DFT results

Pt5CdAs (P4/mmm), r2SCAN structure
functional: HSE
average Fermi velocity: 7.65 ×10⁵ m/s

ZnGaInO4 (No. 10), lithium-silicon pair (Li_Zn–Si_Ga), ordered cation distribution, stable (not metastable) configuration for each charge state
functional: HSEsol
remark: not checked against measurements
algebraically smallest eigenvalue of Pij, the elastic dipole tensor, in the 0 charge state (positive if the crystal expands): -9.5 eV
intermediate eigenvalue of the elastic dipole tensor in charge state 0 (positive for lattice expansion): -6.0 eV
elastic dipole tensor, max. principal value (q = 0, > 0 for expansion): -3.4 eV

N in place of one Cu atom 3.6 Å below the Cu(100) surface, N relaxes off the site
functional: rev-vdW-DF2
vertical position of N above the clean surface's outermost atoms: -5.17 angstrom
Δr(N) relative to the lattice site: 1.61 angstrom
minimum N–Cu interatomic distance: 1.90 angstrom
partial charge on N from Bader analysis: -1.02 e
largest atomic displacement in the host lattice: 0.11 angstrom

solid Ga2(tBu)2(NEtMe)2Cl2, hypothetical molecular crystal isostructural with its aluminum counterpart, space group P-421c, 4 formula units per primitive cell
functional: rev-vdW-DF2
mean bond length ⟨d(Ga–Cl)⟩: 2.228 angstrom
mean bond length ⟨d(Ga–C)⟩: 2.002 angstrom
mean bond length ⟨d(Ga–N)⟩: 2.032 angstrom
closest approach of chlorine and hydrogen atoms in different molecules: 2.84 angstrom
intermolecular d_min(H···H): 2.25 angstrom
closest approach of chlorine and carbon atoms in different molecules: 3.46 angstrom

third transition state in the aqueous oxidation of the Si-As bond of Si(OH)3-AsH2 (a cluster model of arsenic-doped silicon) by peracetic acid, 3 further explicit waters, etchant at 1 mol/L, multistep oxidation; at this point: Si-As breaks
functional: ωB97M-V/SMD//B3LYP-D4
bond order (Wiberg) of the Si–As linkage to the departing fragment: 0.40
partial charge on the central Si from IAO population analysis: 1.78 e
IAO charge on the leaving As: 0.72 e

Al-terminated CsCl-type NiAl(100) with 3.8 O atoms per nm², deposited at random and annealed, mean of 2 samples, 131 Å² surface cell
functional: r²SCAN + Boltzmann transport
remark: this method missed its lab check on pure metals
fraction of drift momentum lost in surface scattering, 1 - p (0 if specular): 0.780
resistivity increase due to surface scattering times film thickness, per surface, for thick films: 8.87 μΩ cm nm

pristine GaN(10-10), C atom (in C3H9Si; bonded to 3 H and Si; C-Si 1.86 Å; one of 2 alike) of the adsorbed product of the step SiMe3(NMe2) → SiMe3* + NMe2*, 1.01 nm⁻² coverage
functional: r²SCAN+rVV10
remark: the product may have lower forms
carbon–hydrogen bond length: 1.09 angstrom
z coordinate relative to the highest non-hydrogen atom of the slab without adsorbate: 2.9 angstrom

fluorinated α-Al2O3(0001) (15.3 bridging F/nm²), surface F atom (bonded to N of the adsorbate; 1.5 Å above the adsorbate-free surface's top heavy atom) beside reacted NH (turned into FHN (with F from the slab, on Al)), 0.73 nm⁻² coverage
functional: HSE06 ΔSCF on r²SCAN+rVV10 geometries
remark: its lab check passed, but had no case like this; other products may be lower
F 1s core-level binding energy (CLBE, from the surface's pre-adsorption vacuum level, aligned to one measured peak): 692.61 eV

aqueous [PbCl2(OH)(H2O)]⁻, seesaw, singlet
functional: ωB97M-V/SMD//B3LYP-D4 with 12 explicit outer waters
intrinsic atomic orbital charge summed over the explicit outer waters: -0.26 e

4H-SiC (P63mc), interstitial Fe, 4H polytype, charge -1, spin 1/2, about C1 symmetry, nucleus: Si with 4 C at 1.87 to 1.95 Å and 1 Fe at 2.25 Å, 2.25 Å from the atom with the most spin
functional: DD-PBE0 on HSE06 geometries
N↑ − N↓ in the atom's Voronoi cell: -0.005 electrons

H-transfer step from adsorbed SiH2 to the Ru(0001) surface, SiH2* → SiH* + H*
functional: rev-vdW-DF2
breaking Si-H bond distance at the TS: 2.31 angstrom
transition-state imaginary-mode wavenumber with immobile slab atoms, sign dropped: 297 cm⁻¹
net Bader charge of the adsorbate at the transition state: 0.37 e

gas-phase Mo(CO)2⁺ production via e⁻ + Mo(CO)2(NO) → Mo(CO)2⁺ + NO + 2e⁻
functional: B2GP-PLYP-D3(BJ)//ωB97X-D3(BJ)
remark: not checked against measurements; spin-contaminated
thermodynamic energy threshold E_thr at 0 K: 9.70 eV

bilayer of PtSSe (S-Pt-Se from the bottom) on H-MoTe2 in AbA BaC stacking, anion positions in capital letters, lowest plane first, strained to remove the lattice mismatch
functional: LDA
remark: not checked against measurements
valence band maximum with respect to the top-surface vacuum level: -4.879 eV
energy of the conduction band bottom with the top-side vacuum level set to zero: -4.398 eV

gaseous RhF, name: rhodium monofluoride
functional: ωB97M-V//ωB97X-D3(BJ)
energy change of the cation on relaxation from the neutral geometry: -0.16 eV

bare TiN(100) versus amorphous Si3N4 with 4.3 NH2 and 4.3 NH per nm², initial uptake of (1-ethyl-1,4-cyclohexadiene)(ethylbenzene)ruthenium after the inhibitor bis(dimethylamino)dimethylsilane (100 Pa; a full layer wherever it stays), precursor at 10 Pa
functional: transition-state theory on rev-vdW-DF2//r²SCAN+rVV10 (no better than guessing on published processes)
remark: this method missed its lab check on sticking probabilities; first steps on ideal surfaces, not a film's selectivity; one patch of a glass that a learned potential made; the limits are for a further step that takes 1 s or no time; the slab has a lower form; this approach missed its lab check on selectivity; uptake on Si3N4 is rough; uptake on TiN(100) is rough
lower end of the estimated range of log10 of the TiN(100) versus Si3N4 uptake-rate ratio at 150 °C: 5.5
lower end of the estimated range of log10 of the TiN(100) versus Si3N4 uptake-rate ratio at 250 °C: 4.7
lower end of the estimated range of log10 of the TiN(100) versus Si3N4 uptake-rate ratio at 350 °C: 4.2
log10(r_TiN(100)/r_Si3N4) upper bound (150 °C): 11.6
log10(r_TiN(100)/r_Si3N4) upper bound (250 °C): 8.9
log10(r_TiN(100)/r_Si3N4) upper bound (350 °C): 7.2

macedonite (TiPbO3), substitutional bismuth impurity at the lead site (Bi_Pb), μi = μi(pure element) for every species
functional: HSE
remark: not checked against measurements
defect formation enthalpy with the Fermi energy at midgap: 0.12 eV
ground-state defect charge for EF − EV = Eg/2: 1 e
defect formation energy ΔHD,q (q = +1, EF = EV): -1.46 eV
defect formation energy ΔHD,q (q = 0, EF = EV): 1.30 eV

NH2/NH-terminated amorphous Si3N4 (4.3 NH2/nm², 4.3 NH/nm²), reaction N-H* + RuCpEt(CO)2 → N-RuEt(CO)2* + CpH (RuCpEt(CO)2 = dicarbonyl(cyclopentadienyl)(ethyl)ruthenium) at a full inhibitor layer of acetylacetone (enol) (bound by Hacac + NH2* → C5H7O2* + NH3; 3.4 per nm²), less one molecule per cell,, A = 1.16 nm² per cell
functional: HSE06-D3(BJ)//r²SCAN+rVV10
remark: not checked against measurements; an unconfirmed saddle; its edge-sharing tetrahedra may be unusually reactive; one patch of a glass that a learned potential made; the slab has a lower form
saddle-point energy relative to the isolated reactants: 2.07 eV
surface reaction barrier starting from the adsorbed state: 2.86 eV
ΔE‡ shift of the TS level by the inhibitor (inhibited − uninhibited, best site on each): 1.27 eV

isolated system of one neutral manganese atom and one neutral gold atom, lowest unrestricted SCF solution located
functional: scalar-relativistic r²SCAN
expectation value of the total spin-squared operator S² at r = 2.2 Å: 12.02

a Si dangling bond (backed by two O and one Si) near the interface of SiO2 on Si(001) (model 2), 0.9 Å into the amorphous SiO2 from interface 1, total charge 0, reaction: Si• + H2 → Si-H + H
functional: RPBE
remark: one path at one site in one model; the end is hardly a minimum; the same calculation in HSE06 missed its lab check
relative energy of the final state (zero: separated neutral dangling bond and H2 gas molecule): 1.11 eV

gaseous pyridazine
functional: ωB97X-D3(BJ)
bond length between C and H: 1.084 angstrom
shortest C–C bond length: 1.375 angstrom
largest bonded C–C distance: 1.393 angstrom
bond length between C and N: 1.327 angstrom
R_N–N: 1.323 angstrom

Si (Fd-3m), interstitial Ag at the extrinsic stacking fault on (111), charge +1
functional: PBEsol on rescaled r²SCAN geometries (VASP)
remark: not checked against measurements
E_seg at the lowest-energy site in or beside the fault (negative means bound): -0.196 eV

amorphous HfO2 surface at a coverage of 6.7 OH per nm², surface Hf atom (bonded to 6 O, and to O of the adsorbate; 2.3 Å below the adsorbate-free surface's top heavy atom; one of 2 alike) beside intact adsorbed butanal, 0.84 nm⁻² coverage
functional: r²SCAN on r²SCAN+rVV10 geometries
remark: one small patch, and a learned potential made the glass; a bond of the surface opens
ground-state partial charge on Hf from Bader analysis: 2.67 e
Bader charge on Hf in the core-hole state, including the charge of the hole: 2.82 e
initial-state Hf 4f7/2 CLS range over like atoms (max − min): 0.17 eV

α-cristobalite SiO2(101) with 4.9 single silanols per nm², band of the O-H stretch of weakly hydrogen-bonded OH bonded to Si (2 modes per cell) at the reacting site after the step O-H* + SiPh(OMe)3 → O-SiPh(OMe)2* + MeOH, 1.6 nm² cell
functional: GGA-PBEsol
remark: not checked against measurements; the product may have lower forms; rough, from few k-points
IR intensity per cell summed over both in-plane directions: 920 km/mol

TiN(111), with a full layer of O in the places of the next N, and H on one O in three, N atom (in C6H20N3Sn, which has no bond to the surface; bonded to H, 2 C and Sn; donating an H bond to O; one of 2 alike) of reacted Sn(NMe2)4 (split into C6H20N3Sn (with H2 from the slab, with no bond to the surface) and C2H7N (with H from the slab, with no bond to the surface)), coverage 1.08 per nm²
functional: r²SCAN+rVV10
remark: an idealized termination; other products may be lower
nitrogen–hydrogen bond length: 1.02 angstrom
nitrogen–carbon bond length: 1.47 angstrom
nitrogen–tin bond length: 2.47 angstrom
donated H-bond length (H···O): 2.22 angstrom
z coordinate relative to the highest non-hydrogen atom of the slab without adsorbate: 2.4 angstrom

an O vacancy with added NH near the interface of amorphous HfO2 on amorphous In2O3, 6.5 Å into the amorphous In2O3 from interface 1
functional: r²SCAN
remark: one site in one model; a metastable level in HSE06; the glass itself may hold the carrier; the passivant doesn't stay bonded at the defect; the same calculation in HSE06 missed its lab check
(+2/+1) charge transition level above the VBM of amorphous In2O3: 0.53 eV
(+1/0) charge transition level above the VBM of amorphous In2O3: 0.63 eV

the gas-phase reaction Al(iPr-amd)(CH3)2 → Al(CH3CH(CH2)NC(CH3)NCH(CH3)CH3)(CH3) + CH4, iPr-amd: N,N'-diisopropylacetamidinate
functional: ωB97M(2)//PBE0-D3(BJ)
remark: the same calculation in ωB97M-V missed its lab check on main-group barriers
ΔH‡ at 298 K for one step: 288.1 kJ/mol

amorphous In-Zn-O with In:Zn = 1:5, Zn atom (bonded to 5 O at 2.01 to 2.15 Å), no defects, quench #2
functional: HSE06 on r²SCAN geometries
remark: such values missed their lab check; a learned potential made the glass
QCC C_Q for Zn-67: 16.4 MHz

AlH2Cp adsorbed on Al/Co-terminated CoAl(110)
functional: r²SCAN+rVV10//rev-vdW-DF2
remark: the same calculation in rev-vdW-DF2 missed its lab check; the slab's lower magnetic state isn't used
formation energy (against AlH2Cp(g)): -4.54 eV
reaction energy of formation from solid aluminum, gaseous CH4 and gaseous H2: 2.87 eV

bare tungsten(110), reaction [C2H5S]* + Hf(NMe2)4 → NMe2* + [C2H5S]Hf(NMe2)3 (Hf(NMe2)4 = tetrakis(dimethylamido)hafnium) at a full inhibitor layer of ethanethiol (bound by EtSH → C2H5S* + ½ H2; 6.1 per nm²), less one molecule per cell,, 1.48 nm² supercell, gas pressure 10 Pa
functional: transition-state theory on optB88-vdW//r²SCAN+rVV10
remark: not checked against measurements; from a constrained structure, not a true saddle; with estimated vibrations
log10 of the rate constant from the adsorbed state in s⁻¹ at 250 °C: -7.5

non-crystalline In–Ga–Zn oxide with [In]:[Ga]:[Zn] = 5:1:6, O atom (bonded to 1 In and 3 Zn; 2.79 Å from the defect) at an O vacancy holding two H (charge 0; as two H on metals; the missing O was bonded to 1 In, 1 Ga and 1 Zn; nearest metals Zn at 1.9 Å, Ga at 1.9 Å, In at 2.3 Å, Zn at 3.4 Å and Zn at 3.5 Å)
functional: r²SCAN
remark: not checked against measurements; a learned potential made the glass; with the core hole its sign may differ
O 1s BE shift (initial state only) vs. mean O BE of the defect-free film: 0.13 eV
initial-state O 1s core-level binding energy shift relative to the same atom in the defect-free structure: -0.09 eV

Pd ad-cluster of 5 atoms on Co(0001), most stable configuration found, no reaction with the surface
functional: r²SCAN+rVV10
remark: this method missed its lab check; a larger cell may hold a lower, longer shape
energy gain per atom on clustering of isolated adatoms (positive if clustering is favourable): 0.35 eV
energy cost of splitting off one atom as an isolated adatom: 0.63 eV
E_bind per atom, free-atom reference (positive = stable): 4.24 eV
fragmentation energy into adsorbed clusters of 3 and 2 atoms: 0.63 eV

gas-phase dissociative electron attachment e⁻ + ZrCl2(NMe2) → ZrCl2⁻ + NMe2
functional: r²SCAN-D4//ωB97X-D3(BJ)
remark: not checked against measurements
thermodynamic energy threshold E_thr at 0 K: 2.64 eV